1. triclinic KCu2TcCl8 (P-1): r²SCAN+rVV10 E_hull 37 meV atom⁻¹, cohesive energy 3.33 eV per atom, density 3.09 g cm⁻³
2. orthorhombic ordered ZrGa0.5Al2.5 (Pbam): r2SCAN meta-GGA bulk modulus K 111 GPa